According to DFT-r2SCAN, monoclinic Os2AlSi (#4) has a cell volume per atom of 14 Å³/atom.

At the r2SCAN+rVV10 level, Rb2PtH3I3 (P31m) shows an E_form of -0.8 eV atom⁻¹.

At the r2SCAN+U level, tetragonal LiNi2FeO4 (#139) shows a max. atomic moment of 3.95 Bohr magnetons, a magnetisation μ0M of 0.00 T and an energy change from FM to the most stable non-FM ordering of -128 meV per magnetic atom.

At the DFT-r2SCAN level, rhombohedral Sr3W2O9 (#167) shows a net spin moment of 0.0 μB/atom.